First-principles data

formula, case, method, remark, width of a shear stacking boundary according to the Frenkel-Kontorova model [nm]
antiparallel SnS2 bilayer undergoing an interlayer translation from the AbC AcB to the AbC BaC registry, "bottom-up stacking notation, uppercase anions", r2SCAN+rVV10, this method missed its lab check, 3.88